| Crystal | Space group | System | Theory | Remark | Result |
|---|---|---|---|---|---|
| a-InGaZnO (In:Ga:Zn = 5:1:6) | - | In atom (bonded to 5 O; 3.94 Å from the defect) at interstitial H (charge -1; as H on metal; nearest metals Zn at 1.7 Å, In at 2.0 Å, In at 2.8 Å, In at 3.0 Å and Zn at 3.1 Å) | r²SCAN | not checked against measurements; a learned potential made the glass; usually not the lowest form at this charge; without the cell's charged background, about 0.2 eV higher per unit of positive charge; with the core hole its sign may differ | initial-state In 1s binding-energy shift (relative to its element's mean in the defect-free film) -0.19 eV; initial-state In 1s binding-energy shift (relative to the same atom without the defect) -0.22 eV |
| F-terminated m-HfO₂(-111) (18.3 F nm⁻²) | - | ligand transfer F* + Al(CH3)3 → CH3* + AlF(CH3)2, which hands CH3 to a top Hf atom (originally bonded to 5 F and 3 O), A = 1.31 nm² per surface cell | transition-state theory on rev-vdW-DF2//r2SCAN+rVV10 | r2SCAN+rVV10 missed its lab check on barriers; a higher saddle may lie on the way; the products lie above the transition state; the starting site has a lower form; the surface is metastable, as it has a lower form | log10 of the rate of crossing the barrier in s⁻¹ (from the gas at 1 Torr, per free site, 150 °C) 1.2; log10 of the rate of crossing the barrier in s⁻¹ (from the gas at 1 Torr, per free site, 250 °C) 0.8; log10 of the rate of crossing the barrier in s⁻¹ (from the gas at 1 Torr, per free site, 350 °C) 0.6; log10 of the rate constant of crossing the barrier in s⁻¹ (from the adsorbed state, 150 °C) 7.1; log10 of the rate constant of crossing the barrier in s⁻¹ (from the adsorbed state, 250 °C) 8.0; log10 of the rate constant of crossing the barrier in s⁻¹ (from the adsorbed state, 350 °C) 8.5 |
| a-InGaZnO (In:Ga:Zn = 1:2:1) | - | Ga atom (neighbours O at 1.82, 1.85, 1.89 and 2.02 Å; nearest metal Ga at 2.80 Å; 2.25 Å from the defect) at an O vacancy (charge +2; the missing O was bonded to 2 Ga and 1 Zn; nearest metals Zn at 2.2 Å, Ga at 2.3 Å, Ga at 2.6 Å, Zn at 3.3 Å and Zn at 3.5 Å) | HSE06 on r2SCAN geometries | such values missed their lab check; a learned potential made the glass | quadrupole coupling C_Q of ⁷¹Ga 53.1 MHz; field-gradient asymmetry η 0.38 |
| a-InGaZnO (In:Ga:Zn = 4:2:3) | - | Zn atom (bonded to 4 O; 2.35 Å from the defect) at an O vacancy (charge +2; the missing O was bonded to 1 Ga and 2 Zn; nearest metals Zn at 2.0 Å, Ga at 2.1 Å, Zn at 2.3 Å, In at 3.5 Å and Ga at 3.6 Å) | LAK on r2SCAN geometries | such values missed their lab check; a learned potential made the glass | quadrupole coupling C_Q of ⁶⁷Zn 40.7 MHz |
| reaction Rh(C2H4)2(acac)* + H* → Rh(C2H4)2* + Hacac* on Rh(211) | - | Hacac: acetylacetone (enol), acac: acetylacetonate | harmonic transition-state theory on optB88-vdW//rev-vdW-DF2 | the same calculation in rev-vdW-DF2 missed its lab check on barriers; a pose with a barely broken bond is lower; only an estimate, as no saddle converged | log10 of the backward rate constant in s⁻¹ (300 °C, per site at unit coverages) -7.0 |
| the reaction SiF2I* → SiF2* + I* on Si-terminated C49-TiSi2(021) (axes a < c < b) | - | - | harmonic transition-state theory on rev-vdW-DF2 | this method missed its lab check on barriers; a pose with a barely broken bond is lower; the surface itself rearranges; an earlier saddle may be higher | log10 of the forward rate constant in s⁻¹ (200 °C) 12.3; log10 of the forward rate constant in s⁻¹ (300 °C) 12.3; log10 of the forward rate constant in s⁻¹ (400 °C) 12.3 |
| amorphous SiO₂ with 4.1 OH/nm² | - | reaction [C2H5O]* + MoO2Cl2 → Cl* + [C2H5O]MoO2Cl at a full inhibitor layer of ethanol (bound by EtOH + OH* → C2H5O* + H2O; 3.4 per nm²), slab cell with a surface area of 1.45 nm² | optB88-vdW//r2SCAN+rVV10 | not checked against measurements; one patch of a glass that a learned potential made; the slab has a lower form | reaction energy (from the separated reactants to the adsorbed products) 0.02 eV; reaction energy (from the separated reactants to the separated products) 0.49 eV |
| heavily cadmium-doped ZnO (P63mc, 6.25% of the zinc replaced, 2.6×10²¹ dopant atoms/cm³) | - | periodic dopants in the neutral charge state, lattice vectors of the r2SCAN-relaxed undoped host, spin-orbit effects omitted | TASK on r2SCAN geometries | not checked against measurements | shift of the valence band edge on doping (aligned at the host's cores) 0.057 eV; spectral weight kept by the valence band edge 94 %; share of the valence band edge on Cd 2.2 %; shift of the conduction band edge on doping (aligned at the host's cores) -0.086 eV; spectral weight kept by the conduction band edge 99 %; share of the conduction band edge on Cd 7.5 % |
| intermediate in the gas-phase ligand-exchange reaction ZnCl₂ + AlI₃ → ZnClI + AlClI₂ | - | singlet state, old and new bonds both present | r2SCAN-D4//ωB97X-D3(BJ) | not checked against measurements | enthalpy at 298 K relative to the separated reactants -123.9 kJ/mol |
| amorphous Si₃N₄ with 4.3×10¹⁴ cm⁻² NH₂ and 4.3×10¹⁴ cm⁻² NH | - | HfCl4 adsorbed on a full inhibitor layer of butylamine (bound by BuNH2 → C4H11N*; 1.7 per nm²), slab cell with a surface area of 1.16 nm² | transition-state theory on rev-vdW-DF2//r2SCAN+rVV10 | not checked against measurements; one patch of a glass that a learned potential made; the slab has a lower form; with estimated vibrations | Arrhenius activation energy of molecular desorption (250 °C) 2.09 eV; log10 of the rate constant of molecular desorption in s⁻¹ (150 °C) -6.1; log10 of the rate constant of molecular desorption in s⁻¹ (250 °C) -1.3; log10 of the rate constant of molecular desorption in s⁻¹ (350 °C) 1.9 |
| amorphous InGaZnO4 with 6.9 OH per nm² | - | Cl atom (bonded to Hf; accepting an H bond from O; Cl-Hf 2.43 Å) of intact adsorbed HfCl4, coverage 0.86 per nm² | r2SCAN on r2SCAN+rVV10 geometries | one small patch, and a learned potential made the glass; the surface is metastable, as it has a lower form; a bond of the surface opens | Bader charge of Cl (ground state) -0.68 e; Bader charge of Cl (with the core hole, counting its charge) 0.06 e; adsorbate's gain of Bader electrons with the core hole (which overstates the charge transfer) 0.21 |
| substitutionally doped TiO₂ (α-PbO₂ prototype, 8 formula units) with Y occupying 1 of the Ti sites and F occupying 1 of the O sites | - | relaxed to zero stress, lowest-energy configuration sampled, SG P1 | r2SCAN+rVV10 | not checked against measurements; the α-PbO2-type cell is partly reconstructed; the α-PbO2-type cell's phonons weren't tested | shortest lattice constant 4.658 Å; middle lattice constant 4.953 Å; longest lattice constant 5.554 Å; volume per formula unit 32.02 Å³; largest displacement from an ideal site 0.35 Å |
| shorted FeCAP made of (111)-oriented Pca21 Hf₀.₅Zr₀.₅O₂ and Ru(0001) electrodes | - | 6 cation planes thick, ordered alloy, hcp Ru strained to fit the film, abrupt single-domain model, polarization counted from cubic fluorite, with Nb in place of all the outermost cations and 1/2 O added for each outermost cation at its top interface, polarized toward the top interface | HSE06 band edges on the r2SCAN+rVV10 line-up | this method missed its lab check; the film became distorted at an interface | electron barrier (interface that the polarization points away from) 2.35 eV; electron barrier (interface that the polarization points toward) 2.21 eV; hole barrier (interface that the polarization points away from) 3.46 eV; hole barrier (interface that the polarization points toward) 3.60 eV |
| gaseous Al(OB(OSiH3)2)(CH3)2 | - | - | ωB97X-D3(BJ) | - | dipole moment 2.14 D |
| transition state 2 of the aqueous-phase Si(OSiH₃)F₂-OSiH₃ + HF reaction (Si–O scission, cluster model of SiO₂) | - | 4 further explicit waters, etchant at 1 mol/L, associative path; at this point: Si-O forms | B3LYP-D4/C-PCM | - | Si-O distance (bond to the leaving group) 1.677 Å; magnitude of the imaginary frequency 74 cm-1; Si-O distance (forming bond) 2.814 Å; angle between the forming bond and the bond to the leaving group 177 degrees |
| aqueous-phase Si–N bond cleavage by H2O in the silicon nitride model cluster Si(NH₂)₃-N(SiH₃)₂ | - | 3 additional explicit water molecules, pure water, associative mechanism | r2SCAN-D4/SMD//B3LYP-D4 | this method missed its lab check; in ωB97M-V/SMD it lies below a neighboring minimum, so is no barrier from that side | Gibbs energy of the second transition state relative to the separated reactants (H transfer, 25 °C) 36.9 kJ/mol |
| gas-phase dissociative electron attachment e⁻ + Ru(EtCp)Me(CO)2 → RuMe(CO)2⁻ + EtCp | - | - | B2GP-PLYP-D3(BJ)//ωB97X-D3(BJ) | not checked against measurements | thermochemical threshold energy at 0 K 2.26 eV |
| the aqueous cleavage of the Si-Ge bond of SiHF2-GeH3 (a cluster model of SiGe) by F⁻ | - | 3 further explicit waters, etchant at 1 mol/L, associative path | B3LYP-D4/C-PCM | this method missed its lab check; ωB97M-V's barriers for Ge and SiGe are far above those from measured etch rates | Gibbs energy rise at 25 °C (between the two points that set ωB97M-V's barrier) 60.8 kJ/mol |
| wurtzite BeO | P63mc | interstitial F, charge -1, no free-carrier scattering, 1e20 defects/cm³, averaged over directions | r2SCAN + T-matrix and Boltzmann transport | this method missed its lab check on dopants that give free carriers; the defect's scattering is probably a little low | lattice thermal conductivity at 200 K 203 W/(m K); lattice thermal conductivity at 400 K 114 W/(m K); lattice thermal conductivity at 600 K 83.8 W/(m K) |
| gas-phase electron-impact dissociative ionization TiF(NH₃) + e⁻ → NH₃⁺ + TiF + 2e⁻ | - | - | B2GP-PLYP-D3(BJ)//ωB97X-D3(BJ) | not checked against measurements; a ground state's spin is unsure | thermochemical threshold energy at 0 K 10.99 eV |
| gas-phase reaction Ca(OtBu)2 → Ca(OH)(OtBu) + Me2C=CH2 | - | - | transition-state theory on ωB97M-V//PBE0-D3(BJ) | not checked against measurements | log10 of the high-pressure rate constant in s⁻¹ (200 °C) -15.9; log10 of the high-pressure rate constant in s⁻¹ (300 °C) -10.8; log10 of the high-pressure rate constant in s⁻¹ (400 °C) -7.1 |
| H₂O on an initially clean (100) surface of MgO | - | not dissociated, surface concentration 0.71E14 cm-2 | RPA@PBEsol//r2SCAN+rVV10 | - | adsorption energy (negative if bound) -0.47 eV |
| 4H-SiC | - | P atom occupying a Si lattice site neighboring an interstitial H atom, Si(h) site, total magnetization 0 μ_B (q = +2) and 1 μ_B (q = +1), metastable structure at q = +2 | HISS | one charge is never the lowest (negative U); the pair isn't bound at some charges; one vibration describes it poorly; such values missed their lab check | Huang Rhys factor (charge +2, from the geometry of charge +1) 13; effective phonon energy (charge +2, along the +2/+1 configuration coordinate) 122 meV; effective phonon energy (charge +1, along the +2/+1 configuration coordinate) 114 meV; emission width at 0 K (hole capture at charge +1) 0.26 eV |
| the gas-phase ion-pair formation e⁻ + OsI → Os⁺ + I⁻ + e⁻ | - | - | PBE0-D3(BJ)//ωB97X-D3(BJ) | not checked against measurements; includes a large, rough spin-orbit shift | thermochemical threshold energy at 0 K 7.79 eV |